Computed values

compound	system	theory	remark	result
the gas-phase reaction ZrCpCl3 → ZrCl3 + Cp	-	PBE0-D3(BJ)	not checked against measurements	bond dissociation enthalpy at 298 K 408.2 kJ/mol; reaction entropy at 298 K and 1 bar 214 J/(mol K)
the gas-phase reaction Mg(CF3)Cl → MgCl + CF3	-	ωB97M-V//PBE0-D3(BJ)	not checked against measurements	bond dissociation enthalpy at 298 K 282.0 kJ/mol; Gibbs energy of reaction at 298 K and 1 bar 237 kJ/mol; Gibbs energy of reaction at 500 K and 1 bar 205 kJ/mol; Gibbs energy of reaction at 700 K and 1 bar 174 kJ/mol
gas-phase reaction ReO3(OH) → ReO3 + OH	-	r2SCAN-D4//PBE0-D3(BJ)	not checked against measurements	bond dissociation enthalpy at 298 K 451.0 kJ/mol
gas-phase reaction Cu(hfac)(PH3) → Cu(hfac) + PH3	hfac: hexafluoroacetylacetonato	PBE0-D3(BJ)	this method missed its lab check	bond dissociation enthalpy at 298 K 151.6 kJ/mol; reaction entropy at 298 K and 1 bar 122 J/(mol K)
gas-phase reaction Hf(NMe2)4(SMe2) → Hf(NMe2)4 + Me2S	-	ωB97M(2)//PBE0-D3(BJ)	not checked against measurements	bond dissociation enthalpy at 298 K 41.8 kJ/mol
the gas-phase reaction GaMe2Br → GaMeBr + Me	-	r2SCAN-D4//PBE0-D3(BJ)	not checked against measurements	bond dissociation enthalpy at 298 K 285.6 kJ/mol
gas-phase reaction GaMe(NMe2)2 → GaMe(NMe2) + NMe2	-	r2SCAN-D4//PBE0-D3(BJ)	not checked against measurements	bond dissociation enthalpy at 298 K 284.0 kJ/mol
the gas-phase reaction Hf(NH2)4 → Hf(NH2)3 + NH2	-	r2SCAN-D4//PBE0-D3(BJ)	not checked against measurements	bond dissociation enthalpy at 298 K 418.1 kJ/mol
gas-phase reaction SiMe3(OPh) → SiMe3 + OPh	-	PBE0-D3(BJ)	not checked against measurements	bond dissociation enthalpy at 298 K 400.4 kJ/mol; reaction entropy at 298 K and 1 bar 183 J/(mol K)
gas-phase reaction InMe2(iPr-amd) → InMe2 + iPr-amd	iPr-amd: N,N'-diisopropylacetamidinato	ωB97M-V//PBE0-D3(BJ)	not checked against measurements	bond dissociation enthalpy at 298 K 365.9 kJ/mol; Gibbs energy of reaction at 298 K and 1 bar 306 kJ/mol; Gibbs energy of reaction at 500 K and 1 bar 262 kJ/mol; Gibbs energy of reaction at 700 K and 1 bar 219 kJ/mol
gas-phase reaction InCl3(OMe2) → InCl3 + Me2O	-	r2SCAN-D4//PBE0-D3(BJ)	this method missed its lab check	bond dissociation enthalpy at 298 K 97.1 kJ/mol
the gas-phase reaction InMe2(SiCl3) → InMe2 + SiCl3	-	r2SCAN-D4//PBE0-D3(BJ)	not checked against measurements	bond dissociation enthalpy at 298 K 247.2 kJ/mol